First-principles data

r²SCAN with HSE06 band edges predicts that a C-on-O substitution in lead sesquioxide in P21/c, #14 (Wyckoff 4e, x = 0.06, y = 0.07, z = 0.36) (remark: further charges may be stable) has a (4+/3+) transition level above the valence band of 0.41 eV, a (4+/3+) transition level below the conduction band of 1.58 eV, a (3+/2+) triple donor level above the valence band of 0.58 eV, a (3+/2+) triple donor level below the conduction band of 1.41 eV, a (2+/0) transition level above the valence band of 1.15 eV and a (2+/0) transition level below the conduction band of 0.84 eV.
HSE06 gives a F-on-O substitution in 2H-YCuO2 (remark: further charges may be stable) a (+/-) transition level above the valence band of 2.70 eV and a (+/-) transition level below the conduction band of 1.25 eV.
r2SCAN predicts that La on Hf's site next to Ta on Hf's site in HfZrO4 in Pc (an ordered alloy) (remark: the host may rearrange around La_Hf–Ta_Hf(+2)) has a (2+/+) double donor level above the valence band of -0.14 eV.
HSE06 predicts that a Cl-on-O substitution in arsenic dioxide in Pnma, #62 (Wyckoff site 4c, atomic coordinates 0.25, 0.25, 0.06) has a (+/-) transition level above the valence band of 3.19 eV and a (+/-) transition level below the conduction band of 2.34 eV.
r²SCAN with HSE06 band edges predicts that a Li-on-Mg substitution in magnesium mercury sulfide (Mg3HgS4) in P-43m, #215 (remark: further charges may be stable) has a (+/-) transition level above the valence band of 0.88 eV and a (+/-) transition level below the conduction band of 2.10 eV.
r²SCAN with HSE06 band edges predicts that a C-on-Sb substitution in yttrium gold antimonide (Y3Au3Sb4) in I-43d, #220 (remark: further charges may be stable) has a (+/-) transition level above the valence band of 0.72 eV and a (+/-) transition level below the conduction band of 0.25 eV.
HSE06 gives a Se monovacancy in Ba2SeS in R-3m, #166 (remark: further charges may be stable) a (2+/+) double donor level above the valence band of 1.81 eV, a (2+/+) double donor level below the conduction band of 1.10 eV, a (+/0) donor level above the valence band of 2.88 eV and a (+/0) donor level below the conduction band of 0.02 eV.
HSE06 predicts that an In monovacancy in bismuth indium sulfide (BiInS3) in P21/m, #11 (remark: further charges may be stable) has a (3+/+) transition level above the valence band of 0.46 eV, a (3+/+) transition level below the conduction band of 1.51 eV, a (+/3-) transition level above the valence band of 1.03 eV and a (+/3-) transition level below the conduction band of 0.94 eV.
r²SCAN with HSE06 band edges gives a Sr monovacancy in Sr4O(SeO3)Se2 in Pm, #6 (Wyckoff site 2c, atomic coordinates 0.75, 0.28, 0.5) (remark: further charges may be stable) a (0/2-) transition level above the valence band of 1.34 eV and a (0/2-) transition level below the conduction band of 2.01 eV.
r²SCAN+rVV10 with HSE06 band edges gives K on Tb's site in KTbS2 in R-3m (remark: further charges may be stable; 4f levels left out) a (-/2-) double acceptor level above the valence band of 0.98 eV and a (-/2-) double acceptor level below the conduction band of 2.21 eV.
r²SCAN with HSE06 band edges predicts that a native O interstitial in stillwellite-type barium borophosphate has a (+/0) donor level above the valence band of 0.67 eV, a (+/0) donor level below the conduction band of 6.86 eV, a (0/2-) transition level above the valence band of 2.99 eV and a (0/2-) transition level below the conduction band of 4.54 eV.
DD-RSH-CAM predicts that a La-on-Ba substitution in barium strontium oxide (Ba5SrO6) in C2/m, #12 (4g (0, 0.34, 0)) has a (+/0) donor level above the valence band of 4.78 eV and a (+/0) donor level below the conduction band of 0.00 eV.